We ran r2SCAN+rVV10 on melt-quenched amorphous silicon yttrium calcium oxynitride (Y/(Si+Y+Ca) = 0.15, Ca/(Si+Y+Ca) = 0.11, N/(N+O) = 0.48) (remark: a learned potential made the glass; this method failed its lab check; its conductivities tend to be low) and found that its κAF(600 K) is 1.12 W/m·K.
When interstitial Li in amorphous Al2O3 (mean over sites, Fermi level at the valence band's top, against bcc Li) is calculated with r²SCAN (remark: the same calculation in HSE06 failed its lab check; a learned potential made the glass), the E_form for charge state +1 is -3.77 eV and the E_form for charge state 0 is 0.59 eV.
When V on Si's site in amorphous Si3N4 (mean over sites) is calculated with HSE06 (remark: this method missed its lab check in oxides; a learned potential made the glass; only 2 of 6 sites gave a value), the ε_vert(-2→-1) − E_VBM is 2.45 eV and the Ec − E_vert(-2→-1) is 1.56 eV.
We ran r2SCAN+rVV10 on melt-quenched amorphous Al0.83Ta0.17O1.67 (remark: a learned potential made the glass) and found that its dens. is 4.466 g/cm^3, its elastic modulus (E) is 160.073 GPa, its avg. CN of cations is 4.893, its avg. bond length is 1.849 Å and its formation energy per atom (E_form) is -3.180 eV atom⁻¹.